First-principles data

HSE06@PBE run on GaAlN2 (Cm), (010) surface, 4.8 Å film finished: theoretical minimum vertical band gap = 2.772 eV
DFT-r2SCAN run on (110) SnGeO4 surface (#109), 9.4 Å thick film finished: theoretical minimum vertical band gap = 2.000 eV
HSE06+D3(BJ) run on (11-20) InGa2Al2As5 surface (#160), 8.2 Å thick film finished: theoretical minimum vertical band gap = 1.951 eV
WC run on (11-20) In2PSb surface (#156), 8.9 Å thick film finished: theoretical minimum vertical band gap = 1.080 eV